| compound | case | theory | remark | result |
|---|---|---|---|---|
| ferroelectric orthorhombic HfO<sub>2</sub> | Si<sub>Hf</sub>-F<sub>O</sub> pair, charge 0, spin 1/2, on the O site with 3 Hf at a mean 2.10 Å, about C1 symmetry, nucleus: O with 3 Hf at 2.06 to 2.11 Å, 3.0 Å from the atom with the most spin | r2SCAN on HSE06 geometries | this charge is never the stable one; the electron may be partly the host's own | quadrupole coupling eQVzz/h of ¹⁷O 1.43 MHz; net spin on the atom (in its Voronoi cell) 0.048 electrons |
| second activated complex formed as H<sub>2</sub>SO<sub>4</sub> splits the gallium–oxygen bond of Ga(OH)<sub>2</sub>(H<sub>2</sub>O)-OGa(OH)<sub>2</sub>(H<sub>2</sub>O) (a cluster mimicking Ga<sub>2</sub>O<sub>3</sub>) in aqueous solution | 3 further explicit waters, etchant at 1 mol/L, its parts already together, a path on which the metal first binds the new group; at this point: Ga-O breaks and H transfer | B3LYP-D4/C-PCM | - | Ga-O distance (bond to the leaving group) 3.146 Å; magnitude of the imaginary frequency 54 cm-1 |
| α-cristobalite SiO2(101) with 4.9 single silanols per nm² | band of the skeletal bend at W bonded to five F and O (mixed with the torsion of OH bonded to Si; one mode per cell) at the reacting site after the step O-SiMe3* + WF6 → O-WF5* + SiMe3F (earlier: SiMe3(NMe2) binds at O-H and loses NMe2 as HNMe2), 1.6 nm² cell | r2SCAN+rVV10 | the product may have lower forms; less sure, as it couples to atoms that were held | share of the named motion in the band 74 % |
| gas-phase addition reaction of OsO<sub>4</sub> with H<sub>2</sub>S giving OsO<sub>3</sub>(OH)(SH) | - | PBE0-D3(BJ)//ωB97X-D3(BJ) | not checked against measurements | reaction enthalpy at 298 K 42.3 kJ/mol |